First-principles data

[r2SCANh] AgLu15O40Ti7W in No. 1: net magnetic moment μ = 0.00 μ_B/atom
[r2SCAN] NiGa2 in Fm-3m, (111) surface, no spin: specific surface energy = 1.24 J/m^2